Calculated properties

Formula & Symmetry & System & Functional & Result \\
\hline
PdNiSi2 & Pmn21 & - & GGA-PBEsol & bulk modulus K 176 GPa \\
Ti2NBr & P-6m2 & O substituting for N, under -1% of biaxial strain in the (0001) plane (on the ordered crystal's own axes), 1 in 9 & r²SCAN & substitutional energy -1.67 eV \\